Calculations on Ag2Rb5F8 (Immm) with GGA-PBE yield a volume of 23.0 Å³/atom.
With r²SCAN, we obtain for Mo2EuNaO8 (I-4) a volume of 12.9 Å³/atom.
With r²SCAN, we obtain for AlLi2KH6 (I4/mmm) a volume of 12.8 Å³/atom.
With r²SCAN+D4, we obtain for Si3BrCl6 (R-3) a volume of 27.1 Å³/atom.
Calculations on ordered Rb0.5Li0.5AlSe2 (P31) with HSEsol yield a volume of 25.9 Å³/atom.
With r²SCAN+rVV10, we obtain for IrTeI (P21/c) a volume of 27.3 Å³/atom.
With r²SCAN+U, we obtain for KFe2OF5 (Immm) a volume of 13.6 Å³/atom.
Calculations on AlBi2S4I (C2/m) with optB86b-vdW yield a volume of 25.5 Å³/atom.
With r²SCAN, we obtain for Ru2Er7Po2 (Imm2) a volume of 26.7 Å³/atom.
With r²SCAN, we obtain for ScCuTe2 (P3m1) a volume of 26.0 Å³/atom.
Calculations on ordered W0.5Mo0.5Pt (Pmm2) with r²SCAN yield a volume of 15.2 Å³/atom.
With r²SCAN, we obtain for MnAgSeI (Cc) a volume of 30.1 Å³/atom.